First-principles data

Compound & Space group & Method & Surface V_Se formation energy [eV] \\
\hline
Ag3PSe4 & Pmn21 & r²SCAN+rVV10 & 0.84 \\